| Formula | Space group | System | Method | Remark | Result |
|---|---|---|---|---|---|
| half-Heusler TiIrAs | - | at 2 gigapascals | DFT-PBEsol | without LO-TO splitting | highest phonon wavenumber at q = 0 (without LO–TO splitting) 260 cm^-1 |
| Ti3NbAl4 | Pm, no. 6 | - | HSE12+SOC | - | N(E) within ~0.2 eV of EF 0.310 states/eV per atom |
| Ca2Ag3Sn | R-3m, no. 166 | - | DFT-PBEsol | - | cell volume per atom 22 Å^3/atom |
| Ba2SrLa3N3O3 | Cm | - | SOGGA11 | - | hole effective mass (harmonic mean over directions) 1.060 m₀ |
| MgZnO2 | P-6m2, no. 187 | ε_biax = +1% in the (10-10) plane | PBEsol on HSE06 bands with spin–orbit coupling | - | μn (directional avg., T = 300 K) 195.3 cm² V⁻¹ s⁻¹; directionally averaged electron mobility in the plane of the applied strain at T = 300 K 190.9 cm² V⁻¹ s⁻¹; out-of-plane electron mobility at 300 K under in-plane strain 204.1 cm² V⁻¹ s⁻¹ |
| CdZnSeTe | Pmm2, no. 25 | ε_biax = +3% in the (001) plane | DFT-PBEsol | - | cell volume per atom 29 Å^3/atom |
| Cd2GeSiAs4 | I-4 | at 3 GPa | PET-OMat-S (machine-learned potential) | - | lowest optical phonon frequency at Γ (imaginary shown as negative) 36.23 cm^-1 |
| LiFe2IO6 | R3 | - | DFT-PBEsol | - | magnetic moment per atom 0.0 μ_B/atom |
| Sr3Al2As3P | C2, no. 5 | ε_[100] = -2.4%, uniaxial | DFT-r2SCAN | - | E(ε) − E(0) 3.930 meV atom⁻¹; uniaxial normal stress (compression negative) -1.944 GPa |
| CdBe7S5Se3 | P3m1, no. 156 | ε_biax = +1% in the (0001) plane | DFT-PBEsol | without LO-TO splitting | highest phonon wavenumber at q = 0 (without LO–TO splitting) 630 cm^-1 |
| Au2SiSb | R3m, no. 160 | - | DFT-PBEsol | without LO-TO splitting | highest phonon wavenumber at q = 0 (without LO–TO splitting) 219 cm^-1 |
| VNi | Pm-3m, no. 221 | - | MS-B86bl | doubtful | cell volume per atom 12 Å^3/atom |
| Ga2AlB2P5 | Cm | - | DFT-r2SCAN | - | calculated direct gap Eg,dir 0.826 eV |
| Si2CGe | Pmm2, no. 25 | - | vdW-DF | - | cell volume per atom 17 Å^3/atom |
| MgHgZnCdTe4 | Cm, no. 8 | ε_biax = -2% in the (010) plane | DFT-PBEsol | - | cell volume per atom 32 Å^3/atom |
| TiRuPt | P63/mmc | - | DFT-PBEsol | - | E_f -0.6 eV per atom |